Task: estimate the SevenNet-0 (machine-learned potential) result for K4AsF in R-3m (remark: doubtful: it relaxed to a cell whose proportions differ from the given one's by over 8%).
Answer: energy of formation -0.96 eV/atom

Task: estimate the PBEsol result for Ga2AlSbAs2 in P3m1.
Answer: energy of formation -0.25 eV/atom

Q: What does PET-OMat-S (machine-learned potential) give for PdPtTe2 in P-3m1?
A: The energy of formation is -0.31 eV/atom.

Q: What does SevenNet-0 (machine-learned potential) give for TaNb3N4 in Pmm2?
A: The energy of formation is -1.00 eV/atom.

Q: What does MACE-MPA-0 (machine-learned potential) give for SrInAlO4 in R3m?
A: The energy of formation is -2.40 eV/atom.

Task: estimate the PBEsol result for Mn6O in P-31m.
Answer: energy of formation -0.25 eV/atom

Q: What does r2SCAN give for SrSc2B2O7 in R32?
A: The energy of formation is -3.20 eV/atom.

Task: estimate the PBE+U result for HgCo3Mn4O12 in Im-3.
Answer: energy of formation -1.50 eV/atom

Task: estimate the PBEsol result for NaCu2Br3 in Cmcm.
Answer: energy of formation -0.74 eV/atom

Task: estimate the PET-OMat-S (machine-learned potential) result for AuIn2Sb2 in C2/c.
Answer: energy of formation -0.08 eV/atom

Task: estimate the LDA result for CuBiS2 in R3m.
Answer: energy of formation -0.18 eV/atom
Experiment gives CuBiS2 (Pnma) a formation enthalpy of -138.2 kJ/mol (298 K, EMF).

Q: What does PBEsol give for WMoSi4 in P2?
A: The energy of formation is -0.48 eV/atom.